First-principles data

crystal, space group, case, theory, remark, result
amorphous oxide of In and Zn in the atomic ratio 1:2, -, "Zn atom (neighbours O at 2.00, 2.05, 2.10, 2.19 and 2.24 Å; nearest metal Zn at 2.93 Å), no defects, quench #2", DFT (r2SCAN), not checked against measurements; a learned potential made the glass, initial-state zinc 1s core-electron binding energy minus its mean value in the film without defects -0.22 eV
amorphous oxide of In and Ga in the atomic ratio 1:2, -, "O atom (bonded to 1 In and 2 Ga; 3.55 Å from the defect) at an O vacancy holding two H (charge +2; as one H on metal and a hydroxyl; the missing O was bonded to 4 Ga; nearest metals Ga at 1.8 Å, Ga at 2.0 Å, Ga at 2.2 Å, Ga at 2.2 Å and Ga at 3.3 Å)", DFT (r2SCAN), such values missed their lab check; a learned potential made the glass, ¹⁷O quadrupolar coupling constant C_Q 4.99 MHz; η (EFG) 0.68
Ruddlesden-Popper Sr2TiO4, -, "(001) film clamped to the lattice of SrRuO3, space group I4/mmm, the ideal Ruddlesden-Popper cell's axes a ≤ b, single domain at 0 K and fixed strain", DFT (LDA), the same calculation in r2SCAN+rVV10 missed its lab check, average static dielectric constant 71.0; out-of-plane static κ 17.8; a-axis static dielectric constant 97.7; static κ along the b axis 97.7; static relative permittivity along the c axis 17.8
single gas-phase pair of neutral Sc and Nb atoms, -, "lowest electronic state obtained, classical binary collision, repulsive part of the potential only, energy in the centre-of-mass frame", scalar-relativistic MP2, "not checked against measurements; far from CCSD(T), as second order isn't enough", cross section for momentum transfer at an energy of 100 eV 3.88 Å²; cross section for momentum transfer at an energy of 300 eV 2.43 Å²; cross section for momentum transfer at an energy of 1000 eV 1.31 Å²
Ti(NH2)(HI)I(ads) → Ti(NH2)I(ads) + HI(ads) on mixed-terminated (N/Ti) TiN(100), -, -, harmonic transition-state theory on rev-vdW-DF2, this method missed its lab check on barriers, "log10 of the forward rate constant in s⁻¹ at 200 °C 11.1; log10 of the forward rate constant in s⁻¹ at 300 °C 11.6; log10 of the forward rate constant in s⁻¹ at 400 °C 11.8; log10(k_rev/s⁻¹) at 300 °C, per site at unit coverages 13.0"
"EtCOOH adsorbed on fluorinated α-Al2O3(0001), with 15.3 bridging F per nm²", -, "not dissociated, surface concentration 0.73E14 cm-2", RPBE-D3//r2SCAN+rVV10, not checked against measurements, "adsorption energy, defined as E(adsorbate/surface) − E(surface) − E(free adsorbate) -0.31 eV"
"Si(100)-(2×1), with one OH and one H on each dimer, and every OH on the same side of the row", -, "C atom (in C2HF3O2; bonded to 2 O and C, and to Si of the surface) of reacted CF3COOH (inserted into a surface Si-Si bond), coverage 0.85 per nm²", r2SCAN+rVV10, other products may be lower, interatomic distance between bonded C and O atoms 1.40 angstrom; C-C bond distance 1.54 angstrom; C–Si bond length to the surface 1.97 angstrom; height h above the top non-H atom of the adsorbate-free slab -0.1 angstrom
Co(0001) surface reaction iPr-MeAMD(ad) + NH3(ad) → H(iPr-MeAMD)(ad) + NH2(ad), -, "HiPr-amd: N,N'-diisopropylacetamidine, iPr-amd: N,N'-diisopropylacetamidinate", rev-vdW-DF2, not checked against measurements, "reaction energy relative to isolated adsorbed species, without coadsorbate interactions 0.29 eV"
non-crystalline In–Ga–Zn oxide with [In]:[Ga]:[Zn] = 3:1:1, -, "O atom (neighbours Ga at 1.87 Å (which has 4 O), In at 2.20 Å (5 O), In at 2.26 Å (3 O), In at 2.43 Å (6 O); 3.08 Å from the defect) at an O vacancy (charge 0; the missing O was bonded to 2 In and 1 Zn; nearest metals In at 1.3 Å, In at 2.2 Å, Zn at 2.8 Å, Ga at 3.2 Å and In at 3.5 Å), spectral broadening 1 eV, measured ZnO peak used as the energy calibration standard", LAK with a full core hole on r2SCAN geometries, such values missed their lab check; a learned potential made the glass; includes a lasting rearrangement of the glass, onset energy of the oxygen K-edge NEXAFS spectrum at the 0.25 Mb level 531.87 eV; spectral centroid E_c of the oxygen K-edge absorption in the range 528 to 548 eV 537.97 eV; position of the 1st of 2 absorption peaks at the O K edge 534.0 eV; energy of the 2nd of 2 peaks in the O K-edge XANES 542.5 eV
"one Sn atom on a perfect, vacancy-free 1H-WS2 ML sheet (freestanding)", -, -, r2SCAN+rVV10, this method missed its lab check, "binding energy at the most stable site, relative to the free atom (positive = bound) 1.01 eV; energy of the transition state for crossing the sheet, with the free atom as zero 6.27 eV; energy relative to bulk Sn at its deepest site 2.38 eV; energy of the penetration transition state referenced to bulk Sn 9.66 eV"
gas-phase dissociative ionization e⁻ + GeHMeCl2 → GeMeCl2 + H⁺ + 2 e⁻, -, -, ωB97M-V//ωB97X-D3(BJ), not checked against measurements, thermochemical threshold at 0 K 16.84 eV
AlH(CH3)Br adsorbed on Al-terminated Al3Ti(110), -, -, detailed balance with unit sticking on optB88-vdW//rev-vdW-DF2, the same calculation in rev-vdW-DF2 missed its lab check on binding energies, "desorption rate constant at 200 °C, log10(k/s⁻¹) -1.1; desorption rate constant at 300 °C, log10(k/s⁻¹) 2.1; desorption rate constant at 400 °C, log10(k/s⁻¹) 4.3"
"OH-covered β-Ga2O3(010) (terminal hydroxyl density 5.8 nm⁻², bridging hydroxyl density 5.8 nm⁻²)", -, surface Ga atom (bonded to 6 O; 3.2 Å below the surface's top heavy atom; one of 4 alike), HSE06 ΔSCF on r2SCAN+rVV10 geometries, "its lab check passed, but had no case like this", Ga 2p3/2 CLS relative to the substrate component 0.01 eV
"decomposition CH3CH(O)CH2NC* → CH2CH(O)CH2NC* + H* over Ni-terminated δ-Ni2Si(100), indexed with b < a < c", -, -, RPBE//rev-vdW-DF2, -, forward activation barrier from the adsorbed reactant 0.98 eV
amorphous InGaZnO4 quenched at 270 K/ps, -, "O vacancy holding one H (charge 0; as H on metal; the missing O was bonded to 1 In, 1 Ga and 2 Zn; nearest metals Ga at 1.8 Å, Zn at 2.1 Å, In at 2.4 Å, Zn at 2.6 Å and Ga at 2.6 Å)", DFT (r2SCAN), not checked against measurements; a learned potential made the glass; this form is never the stable one in HSE06, "root-mean-square width of the entire electron spin resonance spectrum arising from indium, gallium and hydrogen hyperfine interactions 168.8 mT; root-mean-square width of the entire electron spin resonance spectrum arising from indium, gallium and hydrogen hyperfine interactions (neglecting the nucleus that broadens it most) 46.0 mT; spin participation ratio (as a fraction of a cell of about 170 atoms) 0.051"
MoAl5, P6322, r2SCAN structure, hybrid DFT (HSE06), -, Fermi velocity averaged over the Fermi surface 8.46 ×10⁵ m/s